r²SCAN with HSE06 band edges predicts that N on O's site in HfO2 (space group Pca21) (on the 4a site with 3 Hf + 1 O neighbours at a mean 2.21 Å, in the growth that favours it most, with chemical potentials relative to the elements of -1.03 eV for N and -4.07 eV for O) (remark: not checked against measurements) has a formation energy at the VBM for charge state +4 of -2.99 eV, a formation energy at the VBM for charge state +3 of -2.20 eV, a formation energy at the VBM for charge state +2 of -0.91 eV, a formation energy at the VBM for charge state +1 of 0.71 eV, a formation energy at the VBM for charge state 0 of 2.25 eV and a formation energy at the VBM for charge state -1 of 4.57 eV.

r²SCAN with HSE06 band edges predicts that Bi(As) in zinc-blende GaAs (space group No. 216) (under the most favourable growth conditions for the dopant, Δμ_Bi = 0 eV and Δμ_As = -0.85 eV relative to the elemental phases) (remark: not checked against measurements) has a formation energy at the VBM for charge state 0 of 0.50 eV and a defect formation energy with EF halfway between the VBM and CBM of 0.50 eV.

r²SCAN with HSE06 band edges predicts that Tiᵢ in corundum (Al₂O₃) (dopant-favourable growth limit, μ_Ti − μ_Ti(elemental) = -0.5 eV) (remark: a lower state may be missing; the guest may have taken a host atom's site; an unsure finite-size correction; not checked against measurements) has a formation energy at the VBM for charge state +4 of -10.82 eV, a formation energy at the VBM for charge state +3 of -7.66 eV and a defect formation energy with EF halfway between the VBM and CBM of 4.51 eV.

r²SCAN with HSE06 band edges gives Au(Zn) in sphalerite ZnSe (under the most favourable growth conditions for the dopant, Δμ_Au = 0 eV and Δμ_Zn = -1.44 eV relative to the elemental phases) (remark: not checked against measurements) a formation energy at the VBM for charge state -1 of 2.19 eV and a defect formation energy with EF halfway between the VBM and CBM of 0.97 eV.

r²SCAN with HSE06 band edges + a polaron self-interaction correction gives Mg(Hf) in Hf1 O4 Si1 (space group No. 141) (under the most favourable growth conditions for the dopant, Δμ_Mg = -5.11 eV and Δμ_Hf = -9.38 eV relative to the elemental phases) (remark: not checked against measurements) a formation energy at the VBM for charge state -1 of 5.64 eV.

r²SCAN+rVV10 with HSE06 band edges predicts that Bᵢ in α-GeTe (space group No. 160) (dopant-favourable growth limit, μ_B − μ_B(elemental) = 0 eV) (remark: a lower state may be missing; not checked against measurements) has a formation energy at the VBM for charge state +3 of 2.05 eV, a formation energy at the VBM for charge state +2 of 2.55 eV, a formation energy at the VBM for charge state 0 of 2.71 eV, a formation energy at the VBM for charge state -1 of 3.01 eV, a formation energy at the VBM for charge state -2 of 3.30 eV and a formation energy at the VBM for charge state -3 of 3.73 eV.

r²SCAN with HSE06 band edges gives Hf on Mg's site in rutile MgF2 (space group P42/mnm) (in the growth that favours it most, with chemical potentials relative to the elements of 0 eV for Hf and -1.28 eV for Mg) (remark: not checked against measurements) a formation energy at the VBM for charge state +1 of -4.54 eV, a formation energy at the VBM for charge state 0 of 3.84 eV, a formation energy at the VBM for charge state -1 of 12.81 eV and a formation energy at the VBM for charge state -2 of 22.94 eV.

r²SCAN with HSE06 band edges + a polaron self-interaction correction predicts that P(S) in zinc-blende CdS (space group No. 216) (under the most favourable growth conditions for the dopant, Δμ_P = -0.27 eV and Δμ_S = -1.54 eV relative to the elemental phases) (remark: not checked against measurements) has a formation energy at the VBM for charge state 0 of 1.30 eV.

hybrid DFT (HSE06) predicts that Pd(Si) in α-Si₃N₄ (space group No. 159) (at the 6c position, 4 × N at ⟨d⟩ = 1.74 Å, Δμ = 0 for every species exchanged, relative to its elemental phase) (remark: a hybrid suits this metal reservoir poorly; not checked against measurements) has a formation energy at the VBM for charge state -3 of 18.24 eV and a formation energy at the VBM for charge state -4 of 22.84 eV.

r²SCAN with HSE06 band edges gives a substitutional vanadium impurity at the Ti site in anatase (TiO₂) (under the most favourable growth conditions for the dopant, Δμ_V = -4.04 eV and Δμ_Ti = -6.14 eV relative to the elemental phases) (remark: not checked against measurements) a formation energy at the VBM for charge state +1 of -2.20 eV, a formation energy at the VBM for charge state 0 of 0.30 eV, a formation energy at the VBM for charge state -1 of 3.29 eV and a defect formation energy with EF halfway between the VBM and CBM of -0.39 eV.

r²SCAN with HSE06 band edges gives W on C's site in 4H-SiC (space group P63mc) (on the 2b site with 4 Si neighbours at a mean 1.88 Å, in the growth that favours it most, with chemical potentials relative to the elements of -0.15 eV for W and -0.2 eV for C) (remark: not converged with the cell's size; an unsure finite-size correction; not checked against measurements) a formation energy at the VBM for charge state +4 of 5.55 eV and a formation energy at the VBM for charge state +3 of 5.48 eV.

r²SCAN with HSE06 band edges predicts that Mn(Zr) in tetragonal ZrO₂ (under the most favourable growth conditions for the dopant, Δμ_Mn = -2.88 eV and Δμ_Zr = -7.84 eV relative to the elemental phases) (remark: the defect may not keep this charge in a larger cell; not checked against measurements) has a formation energy at the VBM for charge state -3 of 12.94 eV.

r²SCAN with HSE06 band edges predicts that Bi(Ga) in CuAu-I Ga₀.₅Al₀.₅As (ordered alloy, at the chemical-potential limit that minimizes the defect formation energy, μ_Bi = 0 eV and μ_Ga = -0.85 eV referenced to the elements) (remark: not checked against measurements) has a formation energy at the VBM for charge state +2 of 0.42 eV, a formation energy at the VBM for charge state +1 of 0.72 eV, a formation energy at the VBM for charge state 0 of 1.54 eV, a formation energy at the VBM for charge state -1 of 3.69 eV, a formation energy at the VBM for charge state -2 of 5.88 eV and a defect formation energy with EF halfway between the VBM and CBM of 1.54 eV.

r²SCAN with HSE06 band edges predicts that Cᵢ in cubic Sc₂O₃ (space group No. 206) (dopant-favourable growth limit, μ_C − μ_C(elemental) = 0 eV) (remark: a lower state may be missing; not checked against measurements) has a formation energy at the VBM for charge state +3 of -2.96 eV, a formation energy at the VBM for charge state +2 of -0.82 eV, a formation energy at the VBM for charge state +1 of 2.20 eV, a formation energy at the VBM for charge state 0 of 5.85 eV and a defect formation energy with EF halfway between the VBM and CBM of 4.87 eV.

r²SCAN with HSE06 band edges + a polaron self-interaction correction predicts that Zn on Mg's site in MgO (space group Fm-3m) (in the growth that favours it most, with chemical potentials relative to the elements of 0 eV for Zn and -2.66 eV for Mg) (remark: not checked against measurements) has a formation energy at the VBM for charge state +1 of -0.76 eV.

r²SCAN with HSE06 band edges predicts that C(Ga) in 3C-GaP (under the most favourable growth conditions for the dopant, Δμ_C = 0 eV and Δμ_Ga = -1.05 eV relative to the elemental phases) (remark: not checked against measurements) has a formation energy at the VBM for charge state +1 of 2.90 eV, a formation energy at the VBM for charge state 0 of 3.91 eV, a formation energy at the VBM for charge state -1 of 5.29 eV and a defect formation energy with EF halfway between the VBM and CBM of 3.91 eV.

r²SCAN with HSE06 band edges predicts that W(Hf) in ordered Hf₀.₅Zr₀.₅O₂ (space group No. 65) (under the most favourable growth conditions for the dopant, Δμ_W = 0 eV and Δμ_Hf = -5.11 eV relative to the elemental phases) (remark: the host itself is unstable; the chemical potentials are unsure; not checked against measurements) has a formation energy at the VBM for charge state +2 of -5.83 eV, a formation energy at the VBM for charge state +1 of -2.84 eV, a formation energy at the VBM for charge state 0 of 0.73 eV, a formation energy at the VBM for charge state -1 of 4.70 eV and a defect formation energy with EF halfway between the VBM and CBM of -0.53 eV.

r²SCAN with HSE06 band edges predicts that interstitial Cr in zinc-blende BP (space group F-43m) (in the growth that favours it most, with chemical potentials relative to the elements of -0.47 eV for Cr) (remark: a lower state may be missing; the defect may not keep this charge in a larger cell; an unsure finite-size correction; not checked against measurements) has a formation energy at the VBM for charge state +3 of 4.36 eV.

r²SCAN with HSE06 band edges predicts that Wᵢ in quartz-type GeO₂ (dopant-favourable growth limit, μ_W − μ_W(elemental) = -1.38 eV) (remark: a lower state may be missing; not checked against measurements) has a formation energy at the VBM for charge state +2 of -2.95 eV.

r²SCAN+rVV10 with HSE06 band edges gives Ni(Ga) in zinc-blende GaSb (space group No. 216) (under the most favourable growth conditions for the dopant, Δμ_Ni = -0.53 eV and Δμ_Ga = -0.37 eV relative to the elemental phases) (remark: an unsure finite-size correction; not checked against measurements) a formation energy at the VBM for charge state 0 of 1.71 eV, a formation energy at the VBM for charge state -2 of 2.54 eV and a formation energy at the VBM for charge state -3 of 3.73 eV.

r²SCAN with HSE06 band edges gives Co(In) in ordered In₀.₁₂₅Al₀.₈₇₅N (space group No. 8) (ordered alloy, Co and In chemical potentials of -0.07 and 0 eV, respectively, referenced to the pure elements) (remark: the defect may not keep this charge in a larger cell; not checked against measurements) a formation energy at the VBM for charge state +3 of 0.15 eV.

r²SCAN with HSE06 band edges predicts that F on O's site in wurtzite BeO (space group P63mc) (in the growth that favours it most, with chemical potentials relative to the elements of -5.26 eV for F and -5.95 eV for O) (remark: not checked against measurements) has a formation energy at the VBM for charge state +1 of -4.02 eV, a formation energy at the VBM for charge state 0 of 4.37 eV, a formation energy at the VBM for charge state -1 of 11.93 eV and a defect formation energy with EF halfway between the VBM and CBM of 0.76 eV.

r²SCAN with HSE06 band edges predicts that Znᵢ in Y₃Al₅O₁₂ garnet (dopant-favourable growth limit, μ_Zn − μ_Zn(elemental) = 0 eV) (remark: a lower state may be missing; not checked against measurements) has a formation energy at the VBM for charge state +2 of -3.13 eV, a formation energy at the VBM for charge state +1 of 2.20 eV, a formation energy at the VBM for charge state 0 of 7.54 eV and a defect formation energy with EF halfway between the VBM and CBM of 3.12 eV.

r²SCAN with HSE06 band edges predicts that Ti on W's site in WO3 (space group P21/c) (in the growth that favours it most, with chemical potentials relative to the elements of -7.8 eV for Ti and -5.96 eV for W) (remark: not checked against measurements) has a formation energy at the VBM for charge state +2 of 0.89 eV, a formation energy at the VBM for charge state +1 of 1.77 eV, a formation energy at the VBM for charge state -1 of 4.67 eV and a formation energy at the VBM for charge state -2 of 5.68 eV.

r²SCAN with HSE06 band edges gives Er(Si) in diamond cubic Si (space group No. 227) (under the most favourable growth conditions for the dopant, Δμ_Er = -1.83 eV and Δμ_Si = 0 eV relative to the elemental phases) (remark: not converged with the cell's size; the guest's 4f shell is frozen; not checked against measurements) a formation energy at the VBM for charge state +1 of 3.85 eV, a formation energy at the VBM for charge state 0 of 4.29 eV, a formation energy at the VBM for charge state -1 of 4.96 eV and a defect formation energy with EF halfway between the VBM and CBM of 4.29 eV.

r²SCAN with HSE06 band edges predicts that Pt on Si's site in GeSi3 (space group P-4m2) (an ordered alloy, on the 1c site with 4 Si neighbours at a mean 2.36 Å, in the growth that favours it most, with chemical potentials relative to the elements of -1.38 eV for Pt and 0 eV for Si) (remark: not checked against measurements) has a formation energy at the VBM for charge state +2 of 1.29 eV, a formation energy at the VBM for charge state +1 of 1.32 eV, a formation energy at the VBM for charge state 0 of 1.66 eV, a formation energy at the VBM for charge state -1 of 2.37 eV, a formation energy at the VBM for charge state -2 of 3.65 eV and a defect formation energy with EF halfway between the VBM and CBM of 1.66 eV.

r²SCAN with HSE06 band edges gives Oᵢ in wurtzite AlN (space group No. 186) (dopant-favourable growth limit, μ_O − μ_O(elemental) = -4.03 eV) (remark: a lower state may be missing; not checked against measurements) a formation energy at the VBM for charge state +2 of 4.31 eV, a formation energy at the VBM for charge state +1 of 4.26 eV, a formation energy at the VBM for charge state 0 of 5.45 eV, a formation energy at the VBM for charge state -1 of 9.25 eV, a formation energy at the VBM for charge state -2 of 12.14 eV and a defect formation energy with EF halfway between the VBM and CBM of 5.45 eV.

r²SCAN with HSE06 band edges gives Naᵢ in B4 C1 (space group No. 8) (dopant-favourable growth limit, μ_Na − μ_Na(elemental) = -0.96 eV) (remark: a lower state may be missing; not checked against measurements) a formation energy at the VBM for charge state +1 of 3.69 eV and a defect formation energy with EF halfway between the VBM and CBM of 5.59 eV.

r²SCAN+rVV10 with HSE06 band edges gives O on Se's site in monoclinic As2Se3 (space group P21/c) (on the 4e site with 2 As neighbours at a mean 2.41 Å, in the growth that favours it most, with chemical potentials relative to the elements of -2.17 eV for O and -0.23 eV for Se) (remark: not converged with the cell's size; a lower state may be missing; not checked against measurements) a formation energy at the VBM for charge state -2 of 4.35 eV.

r²SCAN with HSE06 band edges predicts that Clᵢ in w-InN (with Δμ_Cl = -1.95 eV relative to the elemental phase) (remark: an unsure finite-size correction; a lower state may be missing; not checked against measurements) has a formation energy at the VBM for charge state +1 of 3.90 eV and a defect formation energy with EF halfway between the VBM and CBM of 4.24 eV.

r²SCAN+rVV10 with HSE06 band edges gives S on Se's site in 2H-MoSe2 (space group P63/mmc) (in the growth that favours it most, with chemical potentials relative to the elements of -0.36 eV for S and 0 eV for Se) (remark: not checked against measurements) a formation energy at the VBM for charge state 0 of 0.01 eV and a defect formation energy with EF halfway between the VBM and CBM of 0.01 eV.

hybrid DFT (HSE06) predicts that W on Ta's site in B-Ta2O5 (space group C2/c) (with the pure elements as reservoirs) (remark: a hybrid suits this metal reservoir poorly; not checked against measurements) has a formation energy at the VBM for charge state -3 of 16.91 eV.